First-principles data

r2SCAN (VASP) run on GaAs [F-43m], interstitial Li at the antiphase boundary on (110), after sliding sideways from the ideal structure, charge +1, relative to its lowest site in the bulk (remark: not checked against measurements) finished: E_seg (1.0 Å from the fault midplane, coordinated by 3 Ga + 1 As) = 0.077 eV, E_seg (1.0 Å from the fault midplane, coordinated by 1 Ga + 3 As) = 0.040 eV, E_seg (3.0 Å from the fault midplane, coordinated by 4 Ga + 6 As) = 0.069 eV, site energy at 3.0 Å from the fault center with 4 As neighbors = 0.121 eV, site energy at 5.0 Å from the fault center with 4 As neighbors = -0.015 eV, E_seg (5.0 Å from the fault midplane, coordinated by 4 Ga + 6 As) = 0.140 eV
r2SCAN (VASP) run on ScAl3 [Pm-3m], Ga_Sc at the (111) APB, displacement vector 1/2[1-10], relative to its bulk site (remark: not checked against measurements; the reference site may not be converged) finished: E_seg (1.2 Å from the fault midplane, coordinated by 11 Al + 1 Sc) = -0.811 eV, site energy at 3.5 Å from the fault center with 12 Al neighbors = -0.187 eV, site energy at 5.9 Å from the fault center with 12 Al neighbors = -0.008 eV, site energy at 8.3 Å from the fault center with 12 Al neighbors = -0.038 eV
r2SCAN (VASP) run on CdSe [P63mc], I substituting for Se at the I2 intrinsic stacking fault on (0001), charge q = +1, vs. the same site in the bulk on the polar fault's lower-energy side (remark: not checked against measurements; uncertain by about 0.01 eV from the potential step across the fault) finished: relative energy of the site in a cubic-stacked layer 0.4 Å from the fault centre towards the anion-terminated face = 0.016 eV, E_seg (cubic stacking, 3.1 Å from the fault midplane toward the cation face) = 0.045 eV, site energy at 4.0 Å from the fault center toward the anion face (hexagonal stacking) = 0.003 eV, site energy at 11.1 Å from the fault center toward the anion face (hexagonal stacking) = 0.000 eV
r2SCAN (VASP) run on Au [Fm-3m], Ca_Au at the (111) CTB, with respect to the same site in the bulk (remark: not checked against measurements) finished: site energy at 0.0 Å from the fault center (hexagonal stacking) = -0.022 eV, segregation energy in a cubic-stacked layer 2.4 Å from the fault centre = -0.024 eV, segregation energy in a cubic-stacked layer 4.8 Å from the fault centre = -0.005 eV